With PBEsol, we obtain for the (110) surface of Fr2NaFeCl6 (Fm-3m) (14.6 Å film) an electron affinity of 5.6 eV.

Calculations on BeHg4Se3TeS (C2, No. 5) with B1WC (remark: doubtful: it includes the strain energy of another functional's geometry) yield an energy of mixing from BeHg4Se3Te2 and BeHg4Se3S2 in the Imm2 structure of -0.683 meV/atom.

Calculations on Sc incorporated on the vanadium sublattice (Sc_V) in rutile VO2 (P4_2/mnm, No. 136) (1 in 8) with r²SCAN yield a lattice constant a of 4.548 Å, a lattice constant c of 2.891 Å, a mean distance from the doped site to its 6 nearest neighbours of 2.074 Å and a change in volume per atom of 2.554 %.

Calculations on a neutral Y vacancy (site 1 of 2) in YAgAl (P-6m2) (36-atom cell) with r²SCAN (remark: doubtful: a label or description may not fit the structure that was computed) yield a mean outward shift of the defect site's first shell of neighbours of -0.159 Å and a largest shift of a host atom of 0.493 Å.

With N12, we obtain for the (110) surface of Sr3MgIn2 (P4/mmm) (11.5 Å film) (remark: doubtful) a density of states within about 0.2 eV of the Fermi level of 0.807 states/eV per atom.

Calculations on PdAuIn2(110) surface (P4/mmm, No. 123) (7.0 Å film) with r²SCAN yield a surface energy of 0.6 J/m2.

Calculations on CaScCu2Ga2(11-20) surface (P-3m1, No. 164) (8.6 Å film) with HSE06 yield a density of states within about 0.2 eV of the Fermi level of 0.458 states/eV per atom.

With AM05, we obtain for BaAu4As2(010) surface (C2/m, No. 12) (13.2 Å film) a theoretical band gap of 0.0 eV.

Calculations on neutral antisite Y on the In sublattice (YIn) in Y3Pd2In3 (P31m, No. 157) (24-atom cell) with HSEsol yield a density of states within about 0.4 eV of the Fermi level of 0.474 states/eV per atom.

With HSE06, we obtain for Ti2WB2(100) surface (P4/mbm, No. 127) (9.0 Å film) (remark: doubtful: it includes the strain energy of another functional's geometry) a surface energy of 3.7 J/m2.

Calculations on As substituting for P in Sc6P2Te3S (P-1) (1 in 6) with r²SCAN yield a substitution energy of 0.3 eV.

Calculations on CdSbSe2I(110) surface (C2/m, No. 12) (7.9 Å film) with MGGAC yield an electron affinity of 4.2 eV.

With PBEsol+DMFT, we obtain for HCoOCl(11-20) surface (P6_3mc, No. 186) (4.9 Å film) a largest lasting moment of a d shell in the paramagnet of 2.897 μB and a largest instantaneous moment of a d shell of 2.916 μB.

With PBEsol+SOC, we obtain for a neutral As vacancy (VAs) (site 1 of 2) in B4PAs2Sb (R3m, No. 160) (32-atom cell) a net spin moment of the cell of 0.998 μB and a largest orbital moment on one atom, in size of 0.000 μB.

Calculations on In2AuCoSb2(11-20) surface (R-3m, No. 166) (4.4 Å film) with r²SCAN+rVV10 yield a surface energy of 0.9 J/m2.

Calculations on the (11-20) surface of RbY2TlS4 (P-6m2) (6.0 Å film) with HSE06 yield a surface energy of 0.7 J/m2.